DFT results

## Sr<sub>2</sub>CaTi<sub>3</sub>O<sub>9</sub> (P4/mmm, #123)
r2SCAN+rVV10 results
net magnetic moment μ: 0.00 μB/atom

## ZnAlON (Pmn21)
r2SCAN+rVV10 results
net magnetic moment μ: 0.00 μB/atom

## Cs<sub>16</sub>PbHg<sub>7</sub>I<sub>8</sub>Br<sub>24</sub> (Cm, #8)
HSEsol results
net magnetic moment μ: 0.00 μB/atom

## Lu<sub>3</sub>Tl (P6<sub>3</sub>/mmc, #194)
r2SCAN results
remark: the magnetic order is undecided
net magnetic moment μ: 0.36 μB/atom

## MnAs4 (C2/m)
r2SCAN results
net magnetic moment μ: 0.00 μB/atom

## Cu<sub>16</sub>Si<sub>8</sub>TeSe<sub>16</sub>S<sub>7</sub> (Pm, #6)
r2SCANh results
net magnetic moment μ: 0.00 μB/atom

## Sc<sub>16</sub>TiGe<sub>15</sub>O<sub>56</sub> (R-3m, #166)
r2SCAN results
net magnetic moment μ: 0.00 μB/atom

## TiTa2AlC2 (P63/mmc)
r2SCAN results
net magnetic moment μ: 0.00 μB/atom

## Ba<sub>15</sub>MgHf<sub>4</sub>Ti<sub>12</sub>O<sub>48</sub> (Cm, #8)
HSE06 results
net magnetic moment μ: 0.00 μB/atom

## Na<sub>2</sub>ZnSnS<sub>4</sub> (Pmn2<sub>1</sub>, #31)
HSE06 results
net magnetic moment μ: 0.00 μB/atom

## Cs<sub>2</sub>Mg<sub>3</sub>SnP<sub>4</sub> (Ibam, #72)
r2SCAN results
net magnetic moment μ: 0.00 μB/atom

## Li<sub>3</sub>Ba<sub>2</sub>NbN<sub>4</sub> (C2/c, #15)
r2SCAN+rVV10 results
net magnetic moment μ: 0.00 μB/atom

## RbU<sub>3</sub>O<sub>9</sub> (P6/mmm, #191)
r2SCAN results
remark: the magnetic order is undecided
net magnetic moment μ: 0.08 μB/atom

## Pb3Te2Br2 (C2/m)
r2SCAN+rVV10 results
net magnetic moment μ: 0.00 μB/atom

## CdSiAsP (Cc, #9)
r2SCAN+rVV10 results
net magnetic moment μ: 0.00 μB/atom

## alpha-zirconium (P6<sub>3</sub>/mmc, #194)
r2SCAN+rVV10 results
net magnetic moment μ: 0.00 μB/atom

## Ti8V15O52(AsO4) (R3)
r2SCAN results
net magnetic moment μ: 0.00 μB/atom

## thallium tetrafluoroaluminate (P4/mbm, #127)
r2SCAN+rVV10 results
net magnetic moment μ: 0.00 μB/atom

## ZnAl2O4 spinel (Fd-3m)
r2SCANh results
net magnetic moment μ: 0.00 μB/atom

## Ta<sub>2</sub>NbC<sub>3</sub> (P-3m1, #164)
r2SCAN results
net magnetic moment μ: 0.00 μB/atom

## Zr<sub>2</sub>TcAu (Fm-3m, #225)
r2SCAN results
net magnetic moment μ: 0.00 μB/atom

## Ba<sub>8</sub>ZrNb<sub>19</sub>O<sub>36</sub> (P4/mmm, #123)
r2SCAN results
net magnetic moment μ: 0.00 μB/atom

## AgIn5S8 (F-43m)
r2SCAN+rVV10 results
net magnetic moment μ: 0.00 μB/atom

## Ag8CuAs7Se16 (P-1)
r2SCANh results
net magnetic moment μ: 0.00 μB/atom

## LiSc<sub>2</sub>O<sub>3</sub> (Immm, #71)
r2SCAN+rVV10 results
net magnetic moment μ: 0.00 μB/atom

## CrMo<sub>17</sub>N<sub>36</sub> (R3m, #160)
r2SCAN results
net magnetic moment μ: 0.00 μB/atom

## RbSeS4 (P-1)
r2SCAN+rVV10 results
net magnetic moment μ: 0.00 μB/atom

## Hf<sub>2</sub>Ti<sub>3</sub>N<sub>4</sub> (P-3m1, #164)
r2SCAN+rVV10 results
net magnetic moment μ: 0.00 μB/atom

## BaTa2O6 (P-31m)
HSEsol results
net magnetic moment μ: 0.00 μB/atom

## SrPd<sub>2</sub>Zn<sub>9</sub> (I4<sub>1</sub>/amd, #141)
r2SCAN results
net magnetic moment μ: 0.00 μB/atom

## K<sub>2</sub>AuBi (Cmcm, #63)
r2SCAN results
net magnetic moment μ: 0.00 μB/atom

## TiNbSi (Fmmm, #69)
r2SCAN results
net magnetic moment μ: 0.00 μB/atom